Calculated properties

a-InGaZnO4 at a low density of 5.24 g/cm³, Ga atom (bonded to 5 O; 3.91 Å from the defect) at interstitial H (charge +1; as a hydroxyl; nearest metals Ga at 2.5 Å, Zn at 2.5 Å, Zn at 2.9 Å, In at 3.1 Å and In at 3.4 Å)
functional: r2SCAN meta-GGA
remark: not checked against measurements; a learned potential made the glass; without the cell's charged background, about 0.2 eV higher per unit of positive charge; with the core hole its sign may differ
Ga 1s binding energy shift in the initial-state approximation, relative to the Ga mean in the pristine film: -0.10 eV
initial-state chemical shift of the Ga 1s XPS binding energy from the same atom's defect-free value: -0.10 eV